Nb2Sn3S6Se4 in Cm
functional: r²SCAN+D3(BJ)
lattice constant a: 33.11 Å
lattice constant b: 3.642 Å
lattice constant c: 5.932 Å
density: 4.876 g/cm³
mean distance to the nearest neighbour: 2.510 Å
β of the conventional cell: 90.26 °

titanium disulphide in I41/amd, In dopant on a Ti site, 1 in 8
functional: PBEsol
lattice constant a: 6.870 Å
lattice constant c: 9.794 Å
mean distance from the doped site to its 6 nearest neighbours: 2.595 Å
change in volume per atom: 3.664 %

Bi3Te2S in P-3m1, Sb dopant on a Bi site (next to 6 Te), 1 in 18
functional: r²SCAN+D3(BJ)
lattice constant a: 4.316 Å
lattice constant c: 23.79 Å
mean distance from the doped site to its 6 nearest neighbours: 3.096 Å
change in volume per atom: -0.368 %

SrSn5Te6 in C2/m
functional: r2SCAN
lattice constant a: 7.915 Å
lattice constant b: 13.66 Å
lattice constant c: 7.926 Å